Computed values

At the HSE level, a chlorine–tantalum defect pair (Cl_O–Ta_Zr) in m-zirconia (charge 0, spin 1, on the O site with 3 Zr at a mean 2.09 Å, about C1 symmetry, nucleus: Zr with 6 O at 2.03 to 2.26 Å and 1 Cl at 2.61 Å, 3.63 Å from the atom with the most spin) (remark: hardly checked against measurements for such a metal; the isotropic part is numerically unsure by about 3 MHz; the isotropic part lacks core polarization) shows a smallest-magnitude principal value of the ⁹¹Zr hyperfine tensor of -4.26 MHz, a ⁹¹Zr hyperfine interaction tensor eigenvalue of second-largest magnitude of -4.66 MHz and a largest-magnitude principal value of the ⁹¹Zr hyperfine tensor of -5.90 MHz.